We ran r²SCAN on Sc at the Σ3 [1-10] symmetric tilt grain boundary with (111) boundary plane in bcc Mo (substituted for Mo, areal solute concentration 5.82 atoms/nm²) and found that its nearest-neighbour Sc–Mo spacing (minimum) is 2.87 angstrom, its q_Bader(Sc solute) is 1.46 e and its dilation normal to the GB plane relative to the clean GB is 0.24 angstrom.